Simulation summary

PBEsol gives hexagonal ThSi (P6$_{3}$/mmc) (+3% [0001] uniaxial strain) a lowest zone-center optical phonon frequency (negative if imaginary) of 60.62 cm-1.
PBE predicts that cotunnite HfO2 (Pnma) (-2% biaxial strain in the (010) plane) has a lowest zone-center optical phonon frequency (negative if imaginary) of 77.10 cm-1, an average high-frequency dielectric constant of 5.637 and a n$_{∞}$ (orientational average) of 2.374. In experiments on unstrained HfO2 (phase not stated), the electronic permittivity is 4 (from refractive index squared) and the refractive index is 1.95 (infrared).